Simulation summary

With HSE12s, we obtain for Pd2Pt5Sc (space group C2/m) a density of states within about 0.4 eV of the Fermi level of 0.673 states/eV per atom.

Calculations on neutral V_Co in Co3LuB2 (space group P6/mmm) (36-atom host supercell) with r2SCAN+rVV10 yield a density of states within about 0.4 eV of the Fermi level of 0.506 states/eV per atom.

Calculations on Ga_Mg in CuMgP (space group P63/mmc) (1 in every 24 substituted) with r2SCAN+SOC yield a density of states within about 0.4 eV of the Fermi level of 0.085 states/eV per atom.

With LDA, we obtain for neutral Al_Ag (14-fold site) in Al2Zn3Ag3 (space group C2/m) (32-atom host supercell) a density of states within about 0.4 eV of the Fermi level of 0.247 states/eV per atom.